Simulation summary

| crystal | case | theory | remark | C-H bond distance [Å] | bond distance R(C–C) [Å] | C-N bond distance [Å] | vertical distance above the highest heavy atom of the adsorbate-free surface [Å] |
|---|---|---|---|---|---|---|---|
| Ru(0001) with 1 ML of H in fcc sites | C atom (in C7H20NSi, which has no bond to the surface; bonded to 2 H, C and N; one of 2 alike) of reacted SiMe3(NEt2) (turned into C7H20NSi (with H from the slab, with no bond to the surface)), areal coverage of 0.99 per square nanometer | r2SCAN+rVV10 | other products may be lower | 1.09 | 1.51 | 1.51 | 3.4 |